{"compound": "AsGaSeSi", "space_group": "R3m", "method": "HSE06 with spin-orbit coupling where it matters, at 300 K", "hole density-of-states effective mass (HSE06) [m0]": 0.58}
{"compound": "BeCd₃Se₄", "space_group": "P4̄3m", "method": "HSE06 with spin-orbit coupling where it matters, at 300 K", "hole density-of-states effective mass (HSE06) [m0]": 1.92}
{"compound": "cubic potassium cesium antimonide", "method": "HSE06 with spin-orbit coupling where it matters, at 300 K", "hole density-of-states effective mass (HSE06) [m0]": 2.58}
{"compound": "Si3BC3P", "space_group": "R3m", "method": "HSE06 with spin-orbit coupling where it matters, at 300 K", "hole density-of-states effective mass (HSE06) [m0]": 1.29}
{"compound": "BaIn2P2", "space_group": "P63/mmc", "system": "carriers: holes", "method": "HSE06 with spin-orbit coupling where it matters, at 300 K", "hole density-of-states effective mass (HSE06) [m0]": 0.23}
{"compound": "AlSn2NbO6", "space_group": "R3", "method": "HSE06 with spin-orbit coupling where it matters, at 300 K", "hole density-of-states effective mass (HSE06) [m0]": 0.50}
{"compound": "Ag₂MgTe₂", "space_group": "P3̄m1", "method": "HSE06 with spin-orbit coupling where it matters, at 300 K", "hole density-of-states effective mass (HSE06) [m0]": 1.70, "electron density-of-states effective mass (HSE06) [m0]": 0.77}
{"compound": "rhombohedral silver bismuth selenide", "method": "HSE06 with spin-orbit coupling where it matters, at 300 K", "hole density-of-states effective mass (HSE06) [m0]": 1.26, "electron density-of-states effective mass (HSE06) [m0]": 0.31}
{"compound": "Mg3As2", "space_group": "Ia-3", "method": "HSE06 with spin-orbit coupling where it matters, at 300 K", "hole density-of-states effective mass (HSE06) [m0]": 1.70}
{"compound": "As₂Te₂W", "space_group": "R3m", "method": "HSE06 with spin-orbit coupling where it matters, at 300 K", "hole density-of-states effective mass (HSE06) [m0]": 0.86}
{"compound": "lanthanum nitride (LaN)", "space_group": "R3m", "method": "HSE06 with spin-orbit coupling where it matters, at 300 K", "hole density-of-states effective mass (HSE06) [m0]": 1.67}
{"compound": "AsNbO₁₀WZr", "space_group": "P2", "system": "carriers: holes", "method": "HSE06 with spin-orbit coupling where it matters, at 300 K", "hole density-of-states effective mass (HSE06) [m0]": 4.74}
{"compound": "BiGeC2NH8S4", "space_group": "P21", "method": "HSE06", "hole density-of-states effective mass (HSE06) [m0]": 4.83, "valence band complexity factor Nv*K* from HSE06": 3.2, "HSE06 hole effective mass along the lightest direction [m0]": 1.31, "minimum vertical separation between the two highest valence bands near the VBM (HSE06) [eV]": 0.08, "assured hole Fermi surface complexity factor (HSE06)": 3.2, "assured hole density-of-states effective mass (HSE06) [m0]": 4.83}
{"compound": "Zr4TeS11", "space_group": "Pm", "system": "carriers: holes", "method": "HSE06 with spin-orbit coupling where it matters, at 300 K", "hole density-of-states effective mass (HSE06) [m0]": 1.69}
{"compound": "ordered W₀.₅Mo₀.₅Se₂", "space_group": "P6̄m2", "system": "carriers: holes", "method": "HSE06 with spin-orbit coupling where it matters, at 300 K", "hole density-of-states effective mass (HSE06) [m0]": 0.76}
{"compound": "gallium sesquisulfide (Ga₂S₃)", "space_group": "R3̄m", "method": "HSE06 with spin-orbit coupling where it matters, at 300 K", "hole density-of-states effective mass (HSE06) [m0]": 4.35, "electron density-of-states effective mass (HSE06) [m0]": 0.59}